Simulation summary

When RbSmSe2 in R-3m (at 300 K) is calculated with r²SCAN+rVV10, the frequency below which heat is carried (50%) is 53 cm-1 and the frequency below which heat is carried (90%) is 107 cm-1.
When Ca3SeO6 in R-3 (at 600 K) is calculated with DFT-r2SCAN, the frequency below which heat is carried (50%) is 72 cm-1 and the frequency below which heat is carried (90%) is 161 cm-1.